elemental tantalum (space group Im-3m), randomly located hydrogen interstitial defects (H_i), concentration of 3.0 per 100 host sites / DFT (PBEsol) / typical nearest-neighbour H–H separation 4.31 Å / typical nearest-neighbor distance from H to Ta 1.90 Å / typical nearest-neighbour Ta–Ta separation 2.82 Å
gas-phase abstraction pathway from IrH(CO)4 + OH to Ir(CO)4 + H2O / ωB97M-V//ωB97X-D3(BJ) (remark: this method missed its lab check on activation energies; strong spin-orbit coupling is left out) / enthalpy barrier at 298 K with respect to the free reactants on the doublet potential energy surface -7.8 kJ/mol
TiN(111) with 1 ML O on the next N sites, H on 1/3 of the O, and adsorbed SiH3(NiPr2), 1.08 intact molecules per nm² / rev-vdW-DF2 (remark: not checked against measurements; an idealized termination) / electronic adsorption energy ΔE_ads, exothermic negative -0.88 eV
gas-phase reaction Se(hmds)2 → Se(hmds) + hmds, hmds: bis(trimethylsilyl)amido / PBE0-D3(BJ) (remark: not checked against measurements) / bond strength as the dissociation enthalpy at T = 298 K 230.8 kJ/mol / entropy of reaction at 298 K and 1 bar 249 J/(mol K)
single Ru atom on unsupported pristine single-layer graphene at 2% equibiaxial tensile strain, at the transition state for crossing the sheet / r2SCAN+rVV10 (remark: the saddle is unconfirmed) / out-of-plane distance from the center plane of the sheet 0.15 Å / atoms-in-molecules (AIM) charge on Ru 0.88 e / Hirshfeld spin moment of Ru 0.24 Bohr magnetons / total magnetic moment 0 Bohr magnetons / shortest Ru–C distance d_min 1.91 Å / E_def of the sheet 13.42 eV
amorphous InGaZnO4, O atom (bonded to 1 In, 1 Ga and 1 Zn; 3.67 Å from the defect) at interstitial H (charge -1; as H on metal; nearest metals Zn at 1.7 Å, Zn at 1.8 Å, Ga at 3.0 Å, Ga at 3.0 Å and Zn at 3.2 Å) / r2SCAN meta-GGA (remark: such values missed their lab check; a learned potential made the glass; usually not the lowest form at this charge) / ¹⁷O quadrupolar coupling constant C_Q 4.64 MHz / quadrupolar asymmetry parameter η_Q 0.30
a-SiO2 surface at a coverage of 4.1 OH/nm², band of the O-H stretch of hydrogen-bonded OH bonded to Si (one mode per cell) at the reacting site after the step O-H* + HfCl4 → O-HfCl3* + HCl, lateral cell size 1.5 nm² / r2SCAN+rVV10 (remark: not checked against measurements; one small patch, and a learned potential made the glass; the product may have lower forms) / IR intensity per cell from the dynamic dipole normal to the surface 17 km/mol
fluorinated β-Ga2O3 (010) surface with an F coverage of 11.6 nm⁻², reaction Ga(SCH3)* + F* + CH3SH(g) → Ga(SCH3)2* + HF(g) at a top Ga atom (originally bonded to 3 F and 2 O), lateral cell area of 1.37 nm² / rev-vdW-DF2//r2SCAN+rVV10 (remark: not checked against measurements; a state may be metastable; the surface is metastable, as it has a lower form) / reaction energy of ligand uptake -0.21 eV
β-Si3N4(0001) (6.0 NH2/nm², 6.0 NH/nm²), C atom (in C10H24N3W; bonded to 3 H and N; one of 2 alike) of the adsorbed product of the step N-H* + W(NtBu)2(NMe2)2 → N-W(NtBu)2(NMe2)* + HNMe2, surface coverage 0.67 nm⁻² / r2SCAN on r2SCAN+rVV10 geometries (remark: the product may have lower forms) / ground-state Bader charge of C 0.37 e / net Bader charge of the core-ionized carbon atom, core-hole charge included -0.77 e / increase in the adsorbate's Bader electron population with the core hole (an overestimate of the charge transfer) 0.12 / spread of initial-state C 1s binding-energy shifts over like sites (maximum minus minimum) 0.14 eV
the aqueous cleavage of the Ge-O bond of GeCl2(OH)-OGeH3 (a cluster model of GeO2) by water, 3 further explicit waters, in pure water, associative path / ωB97M-V/C-PCM//B3LYP-D4 (remark: this method missed its lab check; in ωB97M-V/SMD it lies below a neighboring minimum, so is no barrier from that side) / free energy of the third activated complex (H transfer) relative to the sum of the individual reactant free energies at 25 °C 20.7 kJ/mol
rutile titanium(IV) oxide (space group P4_2/mnm), silver atom occupying a titanium lattice site (Ag(Ti)), total magnetic moment 0 μB for q = -1 and 1 μB for q = -2, metastable configuration at q = -2 / HSE06 + one-dimensional multiphonon theory (remark: the spin is unsure; a lower electronic state was found; depends on the cell's size; depends on where the coupling is taken; such values missed their lab check badly, and real capture can be far faster) / direct nonradiative multiphonon electron capture cross section at T = 300 K, initial charge state -1 6.7e-19 cm² / direct nonradiative multiphonon electron capture cross section at T = 150 K, initial charge state -1 2.6e-19 cm² / direct nonradiative multiphonon electron capture cross section at T = 450 K, initial charge state -1 1.8e-18 cm² / nonradiative electron capture coefficient at 300 K, direct multiphonon emission, for a center initially in charge state -1 8.3e-12 cm³/s / apparent activation energy for thermally activated electron capture, from σ_n(T) near 300 K, capture at charge -1 0.06 eV
a Si dangling bond (backed by two Ge and one Si) near the interface of HfO2/SiO2 on Si0.75Ge0.25(001) strained to Si, 0.6 Å into the Si0.75Ge0.25 from interface 4, the lower (001) face of Si0.75Ge0.25 against SiO2, total charge 0, reaction: Si• + HF → Si-F + H / HSE06 hybrid DFT (remark: one path at one site in one model; the released atom ends up bonded, not free; not checked against measurements) / initial-state energy, E_IS, with the lone neutral dangling bond and HF in the gas phase as the energy zero -0.02 eV / energy of the final state with respect to the neutral dangling bond plus free HF 0.00 eV / reaction energy for infinitely separated reactants and products 0.60 eV